{"formula": "Pt self-adatom on Pt(111) in the presence of 0.25 ML O", "xc": "transition-state theory on RPBE", "remark": "not checked against measurements; the adatom is metastable, as it's lower once it enters or rearranges the surface; the added element's arrangement is assumed; the prefactor is assumed, and may be tenfold off", "hop frequency per pathway in the easiest direction at 25 °C [s⁻¹]": 1.5, "hop frequency per pathway in the easiest direction at 100 °C [s⁻¹]": 630, "hop frequency per pathway in the easiest direction at 250 °C [s⁻¹]": 690000, "hop frequency per pathway in the easiest direction at 400 °C [s⁻¹]": 3.6e+07}